Computed values

We ran HSE06+D3 on As<sub>4</sub>SO<sub>7</sub> in P-1 (with the lattice vectors of P<sub>4</sub>SO<sub>7</sub>) and found that its computed direct band gap is 4.324 eV.